Calculated properties

According to RPBE on rescaled rev-vdW-DF2 geometries, one Zn_N substitutional defect at 4.8 Å depth under the ε-TaN(10-11) surface with N termination (remark: the same calculation in rev-vdW-DF2 missed its lab check on pure metals) has a substitution energy (Zn taken from solid Zn, N returned to gaseous NH3 minus 3/2 H2) of 6.82 eV.
According to BEEF-vdW on rescaled rev-vdW-DF2 geometries, Hf in place of one Ti atom 0.8 Å below the Si/Ti-terminated TiSi(210) surface (axes b < c < a) (remark: the same calculation in rev-vdW-DF2 missed its lab check on pure metals) has a substitution energy (Hf taken from solid Hf, Ti returned to solid Ti) of 0.02 eV and a segregation energy (from the like site 5.1 Å deep, negative if this site is favored) of -0.08 eV.